DFT results

vdW-DF3-opt2 run on W2ZrTiN4 in P3m1 finished: DOS near EF (about ±0.2 eV) = 0.465 states/eV per atom
TM run on monoclinic ordered Hg0.25Mg0.75Te0.75Se0.25 in Pm finished: ΔEf = -0.70 eV atom⁻¹
DFT-LDA run on tetragonal CuIrCaSi2 in I-4m2 finished: DOS near EF (about ±0.2 eV) = 0.422 states/eV per atom
r²SCAN+D3(BJ) run on monoclinic ordered InSe0.75S0.25 in Cm (remark: without LO-TO splitting) finished: maximum zone-center phonon frequency (no LO-TO splitting) = 281 cm-1